Simulation summary

Within r2SCAN+rVV10, the band of the scissor of SiH2 bonded to two Si (one mode per cell) at the reacting site after the step Si2H6(g) → Si2H5* + H* (at an adatom and the nearest rest atom (bare Si and bare Si)) on clean Si(111)-2×2 with adatoms (A_cell = 1.5 nm²) (remark: the product may have lower forms) is found to have a harmonic wavenumber of 909 cm-1 and a harmonic wavenumber with D in place of H of 659 cm-1.